Relaxed structures from a DFT study of these cases:
- bis(ethylbenzene)molybdenum adsorbed on chlorinated monoclinic HfO2(-111), with 2.3 terminal Cl and 6.9 bridging Cl per nm²
- the reaction Mo(PhEt)2 → Mo(PhEt)* + PhEt (Mo(PhEt)2 = bis(ethylbenzene)molybdenum) on chlorinated monoclinic HfO2(-111), with 2.3 terminal Cl and 6.9 bridging Cl per nm²

They can include metastable forms and reference structures, such as a clean host or a free molecule. Learned potentials proposed many of the starting structures, and made any amorphous part.

A slab (C16Cl24H20Hf36MoO60), relaxed in r2SCAN+rVV10 with the first 42 atoms held:
157
Lattice="11.8704 0 0 -4.9449 11.0328 0 0 0 35" pbc="T T F"
Cl 4.512 2.11 6
Cl -1.092 5.788 6.001
Cl 5.172 9.465 6
Cl -0.351 2.509 6.469
Cl 5.913 6.187 6.468
Cl 0.31 9.863 6.469
Cl 7.944 3.608 6.684
Cl 2.34 7.286 6.684
Cl -3.265 10.963 6.684
Cl 7.888 0.628 6.99
Cl 2.283 4.305 6.99
Cl -3.322 7.982 6.99
O 10.39 0.469 8.192
Hf 9.594 2.335 8.177
O 4.785 4.146 8.191
Hf 3.989 6.012 8.177
O -0.821 7.824 8.192
Hf -1.616 9.69 8.177
Hf 3.752 2.41 8.281
Hf -1.853 6.087 8.281
Hf 4.412 9.765 8.281
O 4.139 0.48 8.472
O -1.466 4.158 8.473
O 4.799 7.835 8.473
Hf 6.124 0.074 8.667
Hf 0.519 3.752 8.666
Hf 6.784 7.429 8.666
O 1.78 2.051 8.759
O 8.045 5.728 8.76
O 2.44 9.406 8.759
Hf 0.452 0.42 8.874
Hf 6.717 4.098 8.874
Hf 1.112 7.775 8.874
O 5.896 2.092 9.122
O 0.29 5.77 9.122
O 6.556 9.447 9.122
O -0.585 2.196 9.509
O 5.68 5.873 9.509
O 0.076 9.551 9.509
O 8.383 2.891 9.671
O 2.778 6.569 9.671
O -2.828 10.246 9.671
O 3.761 2.919 10.39
O -1.845 6.596 10.391
O 4.42 10.275 10.391
O 7.285 7.545 10.749
O 6.623 0.189 10.751
O 1.017 3.868 10.751
O 0.228 0.287 10.986
O 6.495 3.966 10.986
O 0.889 7.642 10.986
Hf 5.44 2.03 11.282
Hf -0.166 5.707 11.283
Hf 6.098 9.387 11.283
O 4.192 0.408 11.452
O -1.415 4.086 11.454
O 4.853 7.763 11.454
Hf -0.274 2.314 11.62
Hf 5.993 5.992 11.622
Hf 0.388 9.668 11.621
Hf 8.526 3.474 11.667
Hf 2.923 7.153 11.665
Hf -2.681 10.831 11.663
O 9.672 1.691 11.832
O 4.068 5.368 11.831
O -1.538 9.044 11.829
Hf 8.428 0.062 11.982
Hf 2.822 3.741 11.977
Hf -2.782 7.416 11.979
O 1.755 1.818 12.293
O 8.021 5.497 12.298
O 2.419 9.173 12.294
O 7.237 1.908 12.517
O 1.634 5.588 12.518
O -3.971 9.263 12.516
O 4.496 2.844 12.885
O -1.107 6.519 12.889
O 5.158 10.197 12.888
O -0.125 2.897 13.644
O 6.142 6.579 13.648
O 0.54 10.251 13.641
O -2.362 10.937 13.747
O 8.845 3.584 13.754
O 3.241 7.261 13.754
O 2.368 3.676 14.141
O -3.233 7.355 14.146
O 3.03 11.031 14.151
Hf 1.549 1.675 14.402
Hf 7.81 5.355 14.41
Hf 2.209 9.032 14.407
O 0.209 0.055 14.515
O 6.473 3.735 14.512
O 0.869 7.409 14.521
Hf 7.726 2.021 14.576
Hf 2.125 5.697 14.573
Hf -3.474 9.377 14.566
O 9.713 1.619 14.823
O 4.111 5.295 14.814
O -1.49 8.973 14.82
Hf 4.497 3.363 14.976
Hf -1.106 7.041 14.985
Hf 5.16 10.721 14.99
O 3.46 1.625 15.119
Hf -1.358 3.443 15.134
O -2.151 5.306 15.128
Hf 4.908 7.118 15.139
O 4.12 8.983 15.13
Hf -0.688 10.799 15.136
Cl 5.98 1.481 16.284
Cl 0.375 5.141 16.271
Cl 6.653 8.808 16.263
Cl 0.323 2.169 16.601
Cl 6.569 5.831 16.616
Cl 0.994 9.532 16.608
Cl 8.598 3.252 16.828
Cl 2.99 6.927 16.826
Cl -2.622 10.602 16.808
Cl 3.73 3.659 17.278
Cl -1.816 7.333 17.308
Cl 4.492 11.014 17.312
H 0.464 0.343 18.713
H 4.015 0.96 18.704
H -0.87 9.48 18.849
H 10.482 2.283 19.198
H 1.096 2.698 19.419
H 5.916 2.886 19.449
H 7.538 8.976 19.369
H -1.032 3.967 19.611
C 4.113 0.465 19.666
C -0.794 10.083 19.744
C 0.535 0.076 19.759
C -0.977 2.936 19.971
H 3.475 3.082 19.968
C -4.34 9.747 20.131
C 0.465 2.545 20.301
H 5.566 4.378 20.321
C 5.573 3.29 20.404
C 0.572 1.11 20.733
C 4.177 2.762 20.741
C 4.158 1.265 20.84
H 10.251 2.848 20.85
C -0.708 9.448 21.007
Mo -2.529 10.815 21.019
H 0.864 3.192 21.088
H -0.703 8.367 21.067
H 6.297 3.004 21.17
C 7.634 9.394 21.499
H 3.831 3.189 21.687
H 7.711 8.354 21.789
C 4.241 0.612 22.099
C 0.657 0.743 22.102
C -0.663 10.231 22.186
C -4.219 10.413 22.486
H 0.695 1.518 22.859
H 4.252 1.209 23.004
H -0.623 9.749 23.156
H -4.132 10.15 23.533

A slab (C16Cl24H20Hf36MoO60), relaxed in r2SCAN+rVV10 with the first 42 atoms held:
157
Lattice="11.8704 0 0 -4.9449 11.0328 0 0 0 35" pbc="T T F"
Cl 4.512 2.11 6
Cl -1.092 5.788 6.001
Cl 5.172 9.465 6
Cl -0.351 2.509 6.469
Cl 5.913 6.187 6.468
Cl 0.31 9.863 6.469
Cl 7.944 3.608 6.684
Cl 2.34 7.286 6.684
Cl -3.265 10.963 6.684
Cl 7.888 0.628 6.99
Cl 2.283 4.305 6.99
Cl -3.322 7.982 6.99
O 10.39 0.469 8.192
Hf 9.594 2.335 8.177
O 4.785 4.146 8.191
Hf 3.989 6.012 8.177
O -0.821 7.824 8.192
Hf -1.616 9.69 8.177
Hf 3.752 2.41 8.281
Hf -1.853 6.087 8.281
Hf 4.412 9.765 8.281
O 4.139 0.48 8.472
O -1.466 4.158 8.473
O 4.799 7.835 8.473
Hf 6.124 0.074 8.667
Hf 0.519 3.752 8.666
Hf 6.784 7.429 8.666
O 1.78 2.051 8.759
O 8.045 5.728 8.76
O 2.44 9.406 8.759
Hf 0.452 0.42 8.874
Hf 6.717 4.098 8.874
Hf 1.112 7.775 8.874
O 5.896 2.092 9.122
O 0.29 5.77 9.122
O 6.556 9.447 9.122
O -0.585 2.196 9.509
O 5.68 5.873 9.509
O 0.076 9.551 9.509
O 8.383 2.891 9.671
O 2.778 6.569 9.671
O -2.828 10.246 9.671
O 3.757 2.919 10.345
O -1.855 6.605 10.393
O 4.423 10.268 10.408
O 6.638 0.169 10.746
O 0.989 3.878 10.729
O 7.286 7.555 10.766
O 0.228 0.287 10.979
O 6.497 3.97 10.99
O 0.894 7.642 10.98
Hf 5.476 1.994 11.251
Hf -0.188 5.722 11.28
Hf 6.096 9.403 11.294
O 4.208 0.41 11.447
O -1.419 4.089 11.495
O 4.868 7.756 11.481
Hf -0.293 2.308 11.62
Hf 5.999 5.992 11.632
Hf 0.4 9.652 11.637
Hf 8.513 3.459 11.698
Hf 2.932 7.145 11.664
Hf -2.671 10.848 11.661
O 9.672 1.683 11.826
O 4.069 5.358 11.837
O -1.543 9.061 11.816
Hf 2.771 3.762 11.882
Hf 8.42 0.069 12.022
Hf -2.783 7.446 11.989
O 1.737 1.832 12.266
O 8.024 5.509 12.316
O 2.472 9.124 12.295
O 7.24 1.906 12.488
O 1.62 5.603 12.498
O -3.939 9.309 12.539
O 4.446 2.875 12.759
O -1.094 6.56 12.885
O 5.179 10.222 12.902
O 0.553 10.115 13.61
O -0.158 2.856 13.667
O 6.095 6.502 13.697
O 2.658 0.021 13.78
O 8.778 3.544 13.792
O 3.284 7.159 13.789
O 2.377 3.679 14.027
O -3.219 7.393 14.157
O 3 10.991 14.151
Hf 1.518 1.703 14.401
Hf 7.83 5.359 14.413
Hf 2.223 9.007 14.397
O 0.235 0.066 14.542
O 6.465 3.787 14.515
Hf 2.142 5.655 14.565
O 0.899 7.38 14.586
Hf -3.385 9.43 14.593
Hf 7.499 1.993 14.671
Hf 4.518 3.203 14.692
O -1.42 9.037 14.831
O 9.607 1.574 14.872
Hf -1.091 7.092 14.968
Hf 5.154 10.71 14.992
Hf -1.45 3.39 15.125
O -2.123 5.311 15.103
O 4.155 8.936 15.111
Hf -0.561 11.005 15.118
O 4.055 5.161 15.168
Hf 4.897 7.046 15.21
O 3.309 1.773 15.4
Cl 0.412 5.055 16.243
Cl 6.699 8.79 16.237
Cl 0.255 2.104 16.635
Cl 1.095 9.741 16.577
Cl 6.634 5.828 16.679
Cl 5.828 1.828 16.753
Cl 8.634 3.265 16.919
Cl 2.966 7 16.931
Cl -2.522 10.577 16.868
Cl -1.7 7.313 17.33
Cl 4.512 10.928 17.363
H 3.051 2.844 17.736
H 5.323 3.725 18.297
C 3.159 3.659 18.444
H 3.642 1.004 18.758
H 1.028 3.762 18.838
C 4.448 4.15 18.767
H 1.181 1.097 18.976
H 0.593 7.328 18.986
C 1.999 4.172 19.081
H 5.829 1.755 19.648
H -3.076 9.803 19.639
C 4.586 5.215 19.684
H 7.047 10.035 19.682
C 3.725 1.264 19.806
H 5.563 5.615 19.917
C 1.235 0.816 20.029
C 2.119 5.248 19.967
C 0.749 7.324 20.065
C -3.883 10.332 20.149
C 4.973 1.711 20.31
C 3.426 5.746 20.251
H 1.622 7.943 20.284
H 0.04 5.302 20.388
H 0.422 1.331 20.548
H -0.122 7.788 20.53
C 2.544 1.264 20.598
C 0.931 5.899 20.597
Mo 3.502 3.379 20.691
H 3.514 6.521 21
H -3.898 10.019 21.195
C 5.105 2.022 21.689
H 1.076 5.915 21.682
C 2.688 1.608 21.959
H 6.056 2.322 22.102
C 3.965 1.917 22.497
H 1.813 1.662 22.592
Cl 3.134 4.608 22.861
H 4.026 2.219 23.531

A slab (C16Cl24H20Hf36MoO60), relaxed in r2SCAN+rVV10 with the first 42 atoms held:
157
Lattice="11.8704 0 0 -4.9449 11.0328 0 0 0 35" pbc="T T F"
Cl 4.512 2.11 6
Cl -1.092 5.788 6.001
Cl 5.172 9.465 6
Cl -0.351 2.509 6.469
Cl 5.913 6.187 6.468
Cl 0.31 9.863 6.469
Cl 7.944 3.608 6.684
Cl 2.34 7.286 6.684
Cl -3.265 10.963 6.684
Cl 7.888 0.628 6.99
Cl 2.283 4.305 6.99
Cl -3.322 7.982 6.99
O 10.39 0.469 8.192
Hf 9.594 2.335 8.177
O 4.785 4.146 8.191
Hf 3.989 6.012 8.177
O -0.821 7.824 8.192
Hf -1.616 9.69 8.177
Hf 3.752 2.41 8.281
Hf -1.853 6.087 8.281
Hf 4.412 9.765 8.281
O 4.139 0.48 8.472
O -1.466 4.158 8.473
O 4.799 7.835 8.473
Hf 6.124 0.074 8.667
Hf 0.519 3.752 8.666
Hf 6.784 7.429 8.666
O 1.78 2.051 8.759
O 8.045 5.728 8.76
O 2.44 9.406 8.759
Hf 0.452 0.42 8.874
Hf 6.717 4.098 8.874
Hf 1.112 7.775 8.874
O 5.896 2.092 9.122
O 0.29 5.77 9.122
O 6.556 9.447 9.122
O -0.585 2.196 9.509
O 5.68 5.873 9.509
O 0.076 9.551 9.509
O 8.383 2.891 9.671
O 2.778 6.569 9.671
O -2.828 10.246 9.671
O 3.76 2.919 10.391
O -1.844 6.597 10.389
O 4.419 10.276 10.39
O 1.02 3.869 10.749
O 7.283 7.544 10.749
O 6.622 0.19 10.752
O 0.23 0.29 10.986
O 6.494 3.965 10.985
O 0.888 7.642 10.986
Hf 5.44 2.03 11.284
Hf -0.164 5.707 11.281
Hf 6.096 9.387 11.283
O 4.191 0.408 11.452
O -1.412 4.086 11.454
O 4.853 7.763 11.453
Hf -0.273 2.315 11.623
Hf 5.993 5.99 11.622
Hf 0.387 9.668 11.619
Hf 8.527 3.474 11.667
Hf 2.924 7.153 11.665
Hf -2.683 10.832 11.665
O 9.674 1.691 11.833
O 4.067 5.368 11.83
O -1.539 9.045 11.832
Hf 8.428 0.063 11.981
Hf 2.825 3.738 11.981
Hf -2.785 7.417 11.975
O 1.755 1.82 12.298
O 8.024 5.496 12.294
O 2.416 9.172 12.293
O 7.238 1.91 12.518
O 1.634 5.586 12.518
O -3.973 9.265 12.511
O 4.498 2.844 12.887
O -1.107 6.518 12.884
O 5.154 10.199 12.886
O -0.125 2.901 13.649
O 6.143 6.572 13.645
O 0.536 10.251 13.64
O 8.845 3.585 13.754
O 3.246 7.263 13.753
O -2.365 10.94 13.751
O 2.371 3.678 14.147
O -3.233 7.355 14.141
O 3.027 11.031 14.148
Hf 1.545 1.676 14.412
Hf 7.812 5.354 14.407
Hf 2.211 9.033 14.404
O 0.204 0.06 14.51
O 6.474 3.733 14.523
O 0.87 7.412 14.507
Hf 7.726 2.021 14.579
Hf 2.131 5.699 14.57
Hf -3.486 9.378 14.563
O 9.713 1.618 14.818
O 4.114 5.298 14.818
O -1.499 8.975 14.827
Hf 4.5 3.365 14.987
Hf -1.104 7.044 14.97
Hf 5.156 10.72 14.99
O 3.459 1.629 15.121
Hf -1.361 3.442 15.14
O -2.149 5.308 15.13
Hf 4.915 7.123 15.14
O 4.117 8.983 15.133
Hf -0.691 10.8 15.131
Cl 5.979 1.465 16.284
Cl 0.382 5.14 16.259
Cl 6.649 8.822 16.27
Cl 0.311 2.165 16.617
Cl 6.587 5.847 16.613
Cl 0.987 9.518 16.603
Cl 8.597 3.25 16.833
Cl 2.99 6.931 16.824
Cl -2.635 10.619 16.802
Cl 3.78 3.668 17.299
Cl -1.78 7.337 17.302
Cl 4.464 11.011 17.309
H -0.656 10.272 18.697
H -3.715 8.54 18.788
H -4.83 10.778 18.907
H 3.249 1.486 19.075
H -0.126 8.068 19.609
H 2.028 9.376 19.562
H 7.286 6.005 19.653
C -0.797 10.643 19.704
C -3.96 8.974 19.751
C -4.578 10.246 19.817
C 3.55 0.874 19.918
H -2.272 6.877 20.034
H 2.281 7.735 20.162
C 1.794 8.688 20.378
H 8.264 4.828 20.531
C 0.281 8.506 20.525
C 7.808 5.818 20.593
C -3.005 6.894 20.844
C -0.413 9.811 20.789
C -3.612 8.264 20.932
Mo -2.633 10.33 21.008
H 11.502 0.778 21.13
C 7.014 10.83 21.077
C 3.321 1.325 21.241
H 0.065 7.807 21.337
H 2.232 9.096 21.291
H 2.843 2.282 21.413
H 7.063 5.803 21.391
H -2.464 6.682 21.772
C -0.642 10.281 22.11
C -3.905 8.861 22.188
C 3.702 0.512 22.338
C -4.523 10.134 22.265
H -0.373 9.651 22.952
H -3.634 8.338 23.099
H -4.723 10.581 23.231
H 3.51 0.844 23.351

A slab (C16Cl24H20Hf36MoO60), relaxed in r2SCAN+rVV10 with the first 42 atoms held:
157
Lattice="11.8704 0 0 -4.9449 11.0328 0 0 0 35" pbc="T T F"
Cl 4.512 2.11 6
Cl -1.092 5.788 6.001
Cl 5.172 9.465 6
Cl -0.351 2.509 6.469
Cl 5.913 6.187 6.468
Cl 0.31 9.863 6.469
Cl 7.944 3.608 6.684
Cl 2.34 7.286 6.684
Cl -3.265 10.963 6.684
Cl 7.888 0.628 6.99
Cl 2.283 4.305 6.99
Cl -3.322 7.982 6.99
O 10.39 0.469 8.192
Hf 9.594 2.335 8.177
O 4.785 4.146 8.191
Hf 3.989 6.012 8.177
O -0.821 7.824 8.192
Hf -1.616 9.69 8.177
Hf 3.752 2.41 8.281
Hf -1.853 6.087 8.281
Hf 4.412 9.765 8.281
O 4.139 0.48 8.472
O -1.466 4.158 8.473
O 4.799 7.835 8.473
Hf 6.124 0.074 8.667
Hf 0.519 3.752 8.666
Hf 6.784 7.429 8.666
O 1.78 2.051 8.759
O 8.045 5.728 8.76
O 2.44 9.406 8.759
Hf 0.452 0.42 8.874
Hf 6.717 4.098 8.874
Hf 1.112 7.775 8.874
O 5.896 2.092 9.122
O 0.29 5.77 9.122
O 6.556 9.447 9.122
O -0.585 2.196 9.509
O 5.68 5.873 9.509
O 0.076 9.551 9.509
O 8.383 2.891 9.671
O 2.778 6.569 9.671
O -2.828 10.246 9.671
O 3.758 2.918 10.345
O -1.855 6.606 10.395
O 4.422 10.266 10.406
O 6.638 0.17 10.746
O 0.99 3.877 10.729
O 7.286 7.554 10.766
O 0.227 0.286 10.979
O 6.498 3.972 10.99
O 0.894 7.642 10.979
Hf 5.477 1.994 11.252
Hf -0.19 5.722 11.281
Hf 6.096 9.403 11.292
O 4.206 0.41 11.447
O -1.42 4.09 11.495
O 4.868 7.755 11.484
Hf -0.292 2.309 11.621
Hf 6 5.992 11.634
Hf 0.399 9.651 11.634
Hf 8.512 3.461 11.701
Hf 2.933 7.145 11.663
Hf -2.673 10.846 11.661
O 9.672 1.686 11.824
O 4.068 5.357 11.841
O -1.544 9.06 11.815
Hf 2.774 3.757 11.881
Hf 8.419 0.075 12.02
Hf -2.781 7.446 11.994
O 1.736 1.83 12.266
O 8.026 5.513 12.318
O 2.472 9.124 12.294
O 7.239 1.909 12.491
O 1.618 5.603 12.498
O -3.94 9.303 12.54
O 4.447 2.87 12.761
O -1.09 6.561 12.89
O 5.179 10.226 12.897
O 0.545 10.114 13.605
O -0.156 2.858 13.666
O 6.094 6.502 13.701
O 2.651 0.016 13.779
O 8.781 3.551 13.795
O 3.281 7.155 13.791
O 2.382 3.676 14.023
O 2.998 10.997 14.142
O -3.22 7.392 14.168
Hf 1.511 1.702 14.406
Hf 7.835 5.362 14.415
Hf 2.22 9.016 14.391
O 0.232 0.06 14.536
O 6.464 3.797 14.494
Hf 2.135 5.652 14.55
O 0.905 7.386 14.608
Hf -3.39 9.428 14.599
Hf 7.493 2 14.679
Hf 4.519 3.205 14.697
O -1.422 9.034 14.835
O 9.602 1.578 14.861
Hf -1.085 7.093 14.983
Hf 5.151 10.715 14.982
Hf -1.446 3.389 15.13
O -2.12 5.315 15.123
O 4.156 8.937 15.089
Hf -0.575 11.006 15.108
O 4.037 5.164 15.197
Hf 4.894 7.048 15.209
O 3.309 1.766 15.39
Cl 0.44 5.029 16.238
Cl 6.687 8.792 16.243
Cl 0.231 2.082 16.633
Cl 1.119 9.822 16.567
Cl 6.628 5.822 16.686
Cl 5.81 1.979 16.784
Cl 8.653 3.264 16.929
Cl -2.529 10.563 16.874
Cl 3.011 7.05 16.983
Cl 4.442 10.923 17.336
Cl -1.574 7.319 17.361
H 3.47 4.363 17.747
H 3.609 1.889 18.099
C 2.827 3.871 18.466
H 5.557 4.153 18.593
C 2.908 2.475 18.673
H 1.855 5.723 19.061
C 1.917 4.656 19.219
H 5.594 1.843 19.443
H 11.09 0.749 19.543
C 2.058 1.829 19.602
C 5.399 3.984 19.65
H 2.104 0.753 19.713
H 10.313 2.3 19.807
C 5.397 2.653 20.134
C 1.086 3.998 20.124
H 5.004 6.072 20.097
C 10.785 1.456 20.314
C 1.108 2.58 20.297
C 5.083 5.071 20.499
Mo 3.381 3.516 20.653
H 0.428 4.577 20.759
H 10.035 0.972 20.941
C 0.103 1.911 21.173
H 4.919 0.283 21.338
H 7.392 0.682 21.291
C 5.226 2.375 21.521
H 0.562 1.054 21.67
C 4.886 4.81 21.862
C 5.377 0.98 22.044
H -0.221 2.6 21.953
C 6.852 0.618 22.237
C 5.014 3.481 22.357
H 4.587 5.6 22.534
H 2.006 10.633 22.615
H 7.331 1.295 22.947
Cl 2.202 3.635 22.871
H 4.832 0.89 22.987
H 4.797 3.304 23.401

A slab (C16Cl24H20Hf36MoO60), relaxed in r2SCAN+rVV10 with the first 42 atoms held:
157
Lattice="11.8704 0 0 -4.9449 11.0328 0 0 0 35" pbc="T T F"
Cl 4.512 2.11 6
Cl -1.092 5.788 6.001
Cl 5.172 9.465 6
Cl -0.351 2.509 6.469
Cl 5.913 6.187 6.468
Cl 0.31 9.863 6.469
Cl 7.944 3.608 6.684
Cl 2.34 7.286 6.684
Cl -3.265 10.963 6.684
Cl 7.888 0.628 6.99
Cl 2.283 4.305 6.99
Cl -3.322 7.982 6.99
O 10.39 0.469 8.192
Hf 9.594 2.335 8.177
O 4.785 4.146 8.191
Hf 3.989 6.012 8.177
O -0.821 7.824 8.192
Hf -1.616 9.69 8.177
Hf 3.752 2.41 8.281
Hf -1.853 6.087 8.281
Hf 4.412 9.765 8.281
O 4.139 0.48 8.472
O -1.466 4.158 8.473
O 4.799 7.835 8.473
Hf 6.124 0.074 8.667
Hf 0.519 3.752 8.666
Hf 6.784 7.429 8.666
O 1.78 2.051 8.759
O 8.045 5.728 8.76
O 2.44 9.406 8.759
Hf 0.452 0.42 8.874
Hf 6.717 4.098 8.874
Hf 1.112 7.775 8.874
O 5.896 2.092 9.122
O 0.29 5.77 9.122
O 6.556 9.447 9.122
O -0.585 2.196 9.509
O 5.68 5.873 9.509
O 0.076 9.551 9.509
O 8.383 2.891 9.671
O 2.778 6.569 9.671
O -2.828 10.246 9.671
O 3.76 2.919 10.388
O -1.845 6.598 10.391
O 4.421 10.276 10.391
O 1.019 3.868 10.748
O 7.285 7.546 10.748
O 6.621 0.188 10.75
O 0.229 0.288 10.986
O 6.494 3.967 10.985
O 0.889 7.642 10.985
Hf 5.44 2.029 11.284
Hf -0.168 5.708 11.284
Hf 6.098 9.388 11.283
O 4.191 0.408 11.454
O -1.413 4.085 11.452
O 4.854 7.764 11.45
Hf -0.274 2.315 11.623
Hf 5.993 5.992 11.62
Hf 0.388 9.667 11.622
Hf 8.526 3.475 11.668
Hf 2.924 7.154 11.663
Hf -2.683 10.831 11.666
O 9.674 1.69 11.833
O 4.068 5.368 11.829
O -1.54 9.045 11.829
Hf 8.425 0.065 11.981
Hf 2.824 3.738 11.978
Hf -2.781 7.416 11.982
O 1.752 1.819 12.296
O 8.021 5.498 12.296
O 2.421 9.172 12.29
O 7.237 1.911 12.513
O 1.633 5.587 12.514
O -3.971 9.263 12.519
O 4.494 2.844 12.884
O -1.109 6.514 12.89
O 5.158 10.197 12.888
O 6.145 6.586 13.642
O 0.538 10.24 13.64
O -0.13 2.9 13.65
O 3.241 7.262 13.749
O 8.846 3.587 13.753
O -2.362 10.942 13.753
O 2.367 3.678 14.142
O 3.028 11.029 14.144
O -3.231 7.357 14.151
Hf 1.54 1.679 14.411
Hf 7.812 5.356 14.409
Hf 2.208 9.03 14.401
O 0.208 0.055 14.512
O 6.474 3.74 14.521
O 0.868 7.409 14.519
Hf 7.718 2.025 14.578
Hf 2.127 5.697 14.564
Hf -3.474 9.379 14.571
O 9.709 1.614 14.82
O 4.114 5.296 14.807
O -1.491 8.976 14.825
Hf 4.496 3.361 14.985
Hf -1.106 7.044 14.993
Hf 5.156 10.72 14.981
O 3.445 1.633 15.134
Hf -1.367 3.438 15.144
O -2.155 5.307 15.145
Hf 4.913 7.116 15.133
O 4.119 8.979 15.129
Hf -0.687 10.807 15.131
Cl 5.97 1.47 16.277
Cl 0.384 5.125 16.255
Cl 6.647 8.824 16.268
Cl 0.304 2.153 16.616
Cl 6.582 5.848 16.61
Cl 0.993 9.533 16.607
Cl 8.59 3.238 16.84
Cl 2.979 6.915 16.807
Cl -2.609 10.604 16.82
Cl 3.788 3.676 17.296
Cl -1.752 7.343 17.323
Cl 4.434 11.005 17.301
H 6.522 0.639 18.78
H 3.249 8.703 18.823
H 0.924 7.96 19.038
H -0.428 10.282 19.242
H 3.567 1.576 19.313
H 2.096 5.742 19.348
H 0.337 5.579 19.457
H 2.319 0.39 19.709
H 8.592 1.691 19.655
C 6.637 0.777 19.849
C 1.217 6.016 19.934
C 3.332 8.694 19.903
H 5.27 9.662 19.896
C 3.263 0.823 20.043
C 1.068 7.536 20.035
C -0.609 10.776 20.202
C 7.821 1.374 20.347
C 4.482 9.25 20.513
H 0.168 7.778 20.609
C 5.62 0.314 20.728
C 2.26 8.18 20.684
H 1.325 5.568 20.924
H -0.964 10 20.888
H 3.088 1.334 20.993
Mo 2.651 10.351 21.293
C 8.006 1.512 21.745
C 4.573 9.308 21.926
C 5.819 0.468 22.127
H 8.921 1.945 22.131
C 2.37 8.24 22.1
H 5.441 9.755 22.396
C 7 1.062 22.636
H 1.553 7.871 22.71
C 3.515 8.8 22.72
H 5.061 0.104 22.812
H 7.144 1.15 23.706
H 3.573 8.855 23.8

A slab (C16Cl24H20Hf36MoO60), relaxed in r2SCAN+rVV10 with the first 42 atoms held:
157
Lattice="11.8704 0 0 -4.9449 11.0328 0 0 0 35" pbc="T T F"
Cl 4.512 2.11 6
Cl -1.092 5.788 6.001
Cl 5.172 9.465 6
Cl -0.351 2.509 6.469
Cl 5.913 6.187 6.468
Cl 0.31 9.863 6.469
Cl 7.944 3.608 6.684
Cl 2.34 7.286 6.684
Cl -3.265 10.963 6.684
Cl 7.888 0.628 6.99
Cl 2.283 4.305 6.99
Cl -3.322 7.982 6.99
O 10.39 0.469 8.192
Hf 9.594 2.335 8.177
O 4.785 4.146 8.191
Hf 3.989 6.012 8.177
O -0.821 7.824 8.192
Hf -1.616 9.69 8.177
Hf 3.752 2.41 8.281
Hf -1.853 6.087 8.281
Hf 4.412 9.765 8.281
O 4.139 0.48 8.472
O -1.466 4.158 8.473
O 4.799 7.835 8.473
Hf 6.124 0.074 8.667
Hf 0.519 3.752 8.666
Hf 6.784 7.429 8.666
O 1.78 2.051 8.759
O 8.045 5.728 8.76
O 2.44 9.406 8.759
Hf 0.452 0.42 8.874
Hf 6.717 4.098 8.874
Hf 1.112 7.775 8.874
O 5.896 2.092 9.122
O 0.29 5.77 9.122
O 6.556 9.447 9.122
O -0.585 2.196 9.509
O 5.68 5.873 9.509
O 0.076 9.551 9.509
O 8.383 2.891 9.671
O 2.778 6.569 9.671
O -2.828 10.246 9.671
O 3.758 2.918 10.344
O -1.855 6.608 10.394
O 4.422 10.267 10.406
O 6.638 0.169 10.746
O 0.99 3.878 10.729
O 7.286 7.555 10.765
O 0.227 0.287 10.98
O 6.498 3.971 10.99
O 0.894 7.643 10.981
Hf 5.477 1.994 11.25
Hf -0.189 5.722 11.282
Hf 6.096 9.402 11.293
O 4.207 0.41 11.447
O -1.418 4.09 11.493
O 4.867 7.755 11.482
Hf -0.291 2.309 11.621
Hf 6 5.992 11.632
Hf 0.399 9.651 11.636
Hf 8.514 3.462 11.698
Hf 2.932 7.144 11.665
Hf -2.673 10.847 11.662
O 9.673 1.685 11.826
O 4.069 5.357 11.839
O -1.543 9.062 11.816
Hf 2.772 3.76 11.881
Hf 8.422 0.071 12.019
Hf -2.781 7.447 11.991
O 1.736 1.831 12.268
O 8.026 5.513 12.315
O 2.471 9.122 12.299
O 7.243 1.909 12.488
O 1.618 5.602 12.5
O -3.939 9.304 12.537
O 4.448 2.873 12.757
O -1.093 6.56 12.888
O 5.177 10.224 12.897
O 0.548 10.115 13.61
O -0.153 2.863 13.668
O 6.094 6.505 13.696
O 2.653 0.019 13.779
O 8.787 3.553 13.793
O 3.283 7.151 13.792
O 2.386 3.68 14.025
O 2.996 10.995 14.147
O -3.219 7.393 14.166
Hf 1.513 1.702 14.408
Hf 7.841 5.363 14.412
Hf 2.22 9.011 14.396
O 0.23 0.063 14.527
O 6.469 3.797 14.492
Hf 2.139 5.651 14.563
O 0.899 7.379 14.597
Hf -3.393 9.431 14.598
Hf 7.504 2 14.665
Hf 4.523 3.207 14.69
O -1.424 9.035 14.834
O 9.604 1.581 14.859
Hf -1.086 7.095 14.979
Hf 5.149 10.715 14.989
Hf -1.44 3.389 15.134
O -2.112 5.315 15.122
O 4.156 8.935 15.091
Hf -0.575 11.003 15.112
O 4.049 5.16 15.205
Hf 4.9 7.048 15.205
O 3.311 1.773 15.394
Cl 6.683 8.798 16.24
Cl 0.453 5.016 16.262
Cl 0.23 2.07 16.634
Cl 1.1 9.792 16.574
Cl 5.827 1.92 16.741
Cl 6.654 5.836 16.67
Cl 8.656 3.268 16.934
Cl 2.961 7.04 16.943
Cl -2.547 10.566 16.858
Cl 4.445 10.929 17.334
Cl -1.572 7.312 17.364
H 3.066 2.878 17.76
H 4.193 4.821 18.031
H 4.36 0.98 18.685
H 6.219 3.536 18.689
C 2.861 2.545 18.768
H 1.356 4.059 19.135
C 4.516 4.821 19.063
C 3.6 1.456 19.288
C 5.661 4.085 19.437
C 1.888 3.213 19.549
H -1.718 9.417 19.605
H 2.822 6 19.723
H 8.689 4.649 20.019
C 3.719 5.481 20.03
H 7.478 2.509 20.524
C 3.307 0.97 20.567
Mo 3.867 3.318 20.675
C -1.675 9.521 20.69
H 0.087 10.778 20.712
C 6.098 4.097 20.774
C 1.591 2.742 20.852
C 8.568 4.299 21.046
H -1.165 8.644 21.092
H -2.699 9.522 21.069
C -0.934 10.798 21.103
C 7.349 3.38 21.172
C 2.292 1.627 21.324
H 9.474 3.763 21.332
C 4.158 5.524 21.378
H 0.838 3.224 21.457
C 5.354 4.869 21.71
H 8.471 5.174 21.693
H 3.591 6.055 22.128
H 7.241 3.015 22.196
H -0.863 10.877 22.189
H 2.132 1.299 22.342
H 5.662 4.843 22.746
Cl 4.467 2.503 22.994
